Calculated properties

harmonic transition-state theory on rev-vdW-DF2 predicts that the reaction of adsorbed hfac with adsorbed N2H4 to give adsorbed Hhfac and adsorbed NH2NH on Ir(111) (Hhfac: hexafluoroacetylacetone (enol), hfac: hexafluoroacetylacetonate) (remark: this method missed its lab check on barriers) has a log10 kb (s⁻¹ per site, unit coverages) at 300 °C of 10.8.
DFT-HSE06 gives an O vacancy near the interface of GeO2 on Ge(001) (3.5 Å into the amorphous GeO2 from interface 2, at a site bonded to 2 Ge) (remark: one site in one model; this method missed its lab check) an isotropic hyperfine coupling constant A_iso of the 73Ge nucleus with the most spin density, charge state -1 of -631.2 MHz.
rev-vdW-DF2 with HSE06 band edges gives Sn substituting for Mo in 2H-MoS2 [P63/mmc, hexagonal] (atoms exchanged with reservoirs of the pure elements) (remark: not checked against measurements) a defect formation energy E^f for a mid-gap Fermi level of 4.80 eV and a most stable charge state with the Fermi level at midgap of -1 e.
PBE0-D3(BJ)//ωB97X-D3(BJ) gives the gas-phase ion-pair formation e⁻ + Zr(MeCp)Me → Zr(MeCp)⁺ + CH3⁻ + e⁻ (remark: not checked against measurements) a thermodynamic threshold energy at 0 K of 8.38 eV.